DFT results

With r²SCAN, we obtain for LiNbO3-type MgTiO3 [R3c] (remark: doubtful) an electron effective mass of 1.87 m0.
With HSE06+D3(BJ), we obtain for ZnYNS [#166] an electron effective mass of 0.28 m0.
With r2SCAN-L, we obtain for ZrHf₂N₄ [#12] an electron effective mass of 0.61 m0.
Calculations on Tl₂PdBr₆ [#225] with r²SCAN yield an electron effective mass of 0.40 m0.
Calculations on Al₂AgCuC₂O₂Cl₈ [#1] with r2SCAN+D3(BJ) (remark: doubtful) yield an electron effective mass of 6.69 m0.
Calculations on Al₄Ga₂Sb₃As₃ [#25] with GGA-PBEsol yield an electron effective mass of 0.15 m0.
Calculations on ZrSi₃C₄ [#38] with r²SCAN yield an electron effective mass of 0.43 m0.
Calculations on NaIrS2 [P-3m1] with GGA-PBEsol yield an electron effective mass of 0.37 m0.
With AM05, we obtain for ZnSc₂O₄ [#160] an electron effective mass of 0.80 m0.
With HISS, we obtain for ZrInNaF₆ [#149] (remark: doubtful) an electron effective mass of 0.99 m0.
With HSE, we obtain for SnHgAg₂S₄ [#121] an electron effective mass of 0.13 m0.
Calculations on SnPb₄Se₂Te₃ [#160] with GGA-PBEsol (remark: doubtful: the gap is so narrow that the bands may be inverted) yield an electron effective mass of 0.11 m0.
Calculations on Cd₅PbSe₆ [#146] with r²SCAN yield an electron effective mass of 0.20 m0.
Calculations on Ag₂BaSiSTe₃ [#8] with DFT-LDA yield an electron effective mass of 0.15 m0.
Calculations on BiAu₃La₃SbPH₃ [#146] with HSEsol yield an electron effective mass of 0.25 m0.
Calculations on TiSi₃C₄ [#115] with GGA-PBEsol yield an electron effective mass of 0.37 m0.
Calculations on Al₃InP₃Sb [#38] with HSE yield an electron effective mass of 0.30 m0.
With DFT-LDA, we obtain for SnInAgS₄ [#82] an electron effective mass of 0.14 m0.
With HSE, we obtain for NaLi2AlF6 [R-3] an electron effective mass of 0.63 m0.
Calculations on Sr5MgSeS5 [Cm] with GGA-PBEsol (remark: doubtful) yield an electron effective mass of 0.42 m0.
With r²SCAN, we obtain for Sr₂NF [#166] an electron effective mass of 0.37 m0.
Calculations on Al₆P₂AsSb₃ [#156] with r2SCAN+D3(BJ) yield an electron effective mass of 0.26 m0.
With HSE, we obtain for Zn₂HgCdS₄ [#160] an electron effective mass of 0.16 m0.
Calculations on AlGa₅Sb₆ [#157] with r²SCAN yield an electron effective mass of 0.05 m0.
Calculations on ZnBeTeSe [#9] with HLE16 (remark: doubtful) yield an electron effective mass of 0.22 m0.
With HSE, we obtain for Cs2As2TeSSe4 [P1] (remark: doubtful: it relaxed to a cell whose proportions differ from the given one's by over 8%) an electron effective mass of 0.64 m0.
Calculations on HfCl₂IBr [#7] with DFT-LDA (remark: doubtful) yield an electron effective mass of 1.70 m0.
Calculations on Zn₄Si₃GeN₈ [#1] with r²SCAN yield an electron effective mass of 0.30 m0.
With r2SCAN+D3(BJ), we obtain for LuHBr₂ [#194] an electron effective mass of 0.80 m0.
Calculations on ZnK₄Sb₂ [#166] with GGA-PBEsol yield an electron effective mass of 0.23 m0.
With TASK, we obtain for HfLuSbO₆ [#149] an electron effective mass of 0.56 m0.
With WC, we obtain for InNaI₄ [#82] an electron effective mass of 2.54 m0.